Calculated properties

compound & symmetry & system & theory & result \\
\hline
CoSi$_{2}$ (cobalt disilicide) & Fm-3m & cleavage along a (111) plane decorated with C interstitials, fluorite prototype, 2.05 C/nm² or 1 per 4 primitive cells in the plane, uncharged cell, cleavage between planes with d = 1.53 Å, Si outermost on both fracture surfaces & r2SCAN meta-GGA & unrelaxed cleavage energy at full separation 3.340 J m⁻² \\
Ir$_{3}$Ta & Pm-3m & mode I cleavage on (100), L12, cleavage-plane spacing 1.95 Å, Ir+Ta-terminated on one side and Ir-terminated on the other & r2SCAN meta-GGA & unrelaxed E$_{sep}$ (opening δ = 1.4 Å) 5.479 J m⁻²; unrelaxed E$_{sep}$ (opening δ = 1.9 Å) 6.521 J m⁻²; unrelaxed E$_{sep}$ (opening δ = 2.6 Å) 7.131 J m⁻²; unrelaxed E$_{sep}$ (opening δ = 3.6 Å) 7.381 J m⁻²; unrelaxed cleavage energy at full separation 7.445 J m⁻² \\
AuSn & P6$_{3}$/mmc & mode I cleavage on (0001), structure type: NiAs, bulk layer spacing at the cut: 1.40 Å, terminations of the two faces: Sn/Au & r2SCAN meta-GGA & unrelaxed E$_{sep}$ (opening δ = 1.4 Å) 1.297 J m⁻²; unrelaxed E$_{sep}$ (opening δ = 1.9 Å) 1.592 J m⁻²; unrelaxed E$_{sep}$ (opening δ = 2.6 Å) 1.822 J m⁻²; unrelaxed E$_{sep}$ (opening δ = 3.6 Å) 1.950 J m⁻²; unrelaxed cleavage energy at full separation 1.993 J m⁻² \\